DFT results

Crystal	Space group	Case	Functional	Result
AlGa₂InP₄	I-42m	In-site Zn (Zn_In), 1 of 4 replaced	GGA-PBEsol	cell parameter a 5.502 angstrom; c 11.11 angstrom; average distance from the dopant site to its 4 nearest neighbors 2.361 angstrom; ΔV/V (per-atom volumes) -1.718 %
MgCdSSe	P3m1	-	GGA-PBEsol	cell parameter a 4.174 angstrom; c 6.739 angstrom
orthorhombic ordered CuIn$_{0.5}$Al$_{1.5}$	Fmm2, no. 42	-	GGA-PBE	cell parameter a 5.038 angstrom; b-axis lattice constant 8.874 angstrom; c 8.752 angstrom; ρ 5.481 g/cc; ⟨d$_{NN}$⟩ 2.599 angstrom; shortest interatomic distance 2.519 angstrom
CoNiTi2O6	R3	Al substituting for Co, 1 in 4	GGA-PBE	cell parameter a 5.059 angstrom; c 13.83 angstrom; average distance from the dopant site to its 6 nearest neighbors 1.962 angstrom; ΔV/V (per-atom volumes) -1.013 %